Calculated properties

Formula	Symmetry	Case	Method	Remark	Quadrupole coupling eQVzz/h of ¹⁷O [MHz]	Net spin on the atom (in its Voronoi cell) [electrons]
monoclinic HfO2	P21/c	C on O's site next to Sn on Hf's site, charge +1, spin 1/2, on the O site with 3 Hf at a mean 2.08 Å, about C1 symmetry, nucleus: O with 2 Hf at 1.99 to 2.10 Å and 1 Sn at 2.06 Å, 2.8 Å from the atom with the most spin	r2SCAN on HSE06 geometries	this charge is never the stable one	-1.51	0.020